crystal & space group & system & observed & theory & remark & result \\
\hline
BaSrPtO$_3$ & C2/m & - & - & vdW-DF2 & - & computed band-gap energy 0.52 eV \\
Ag$_{10}$InSn & C2/m & -1.5% equibiaxial strain in (001) & - & DFT-PBEsol & - & density of states within about 0.4 eV of the Fermi energy 0.292 states/eV per atom; average in-plane stress (tensile positive) -0.945 GPa \\
BaCrNiAs2 & I-4m2 & - & - & DFT-PBEsol & - & C13 53.35 GPa; C33 97.19 GPa; C44 45.53 GPa; maximum atom-resolved spin moment 2.059 μ_B; VRH Poisson's ratio 0.258; isotropic aggregate V$_P$ 4.404 km s⁻¹ \\
Cd3MgO4 & Pmmm & on the lattice of Ca3MgO4 & - & optB88-vdW & - & density of states within about 0.2 eV of the Fermi energy 0.094 states/eV per atom \\
Tl$_2$PbI$_4$ & C2/m & - & - & AM05 & - & volume per atom 43.6 Å3/atom \\
Se (elemental selenium) & C2/m & at p = 1 GPa & Se (trigonal selenium, P3121) at ambient pressure: highest zone-centre phonon = 237 cm⁻¹ (single crystal, A1, Raman) & rVV10 & without LO-TO splitting & highest phonon wavenumber at q = 0 (without LO–TO splitting) 347 cm-1 \\
ordered Cs$_{0.5}$K$_{0.5}$InCl$_3$ & R3 & - & - & MACE-MPA-0 (machine-learned potential) & - & modulus of rigidity (Hill average) 6.02 GPa; VRH Young's modulus 16.08 GPa; C11 26.87 GPa; C12 14.59 GPa; C13 11.96 GPa; C33 18.89 GPa \\
Sc$_2$Ge$_2$Te$_7$ & C2/m & - & - & DFT-PBEsol & - & E$_f$ -0.35 eV atom⁻¹ \\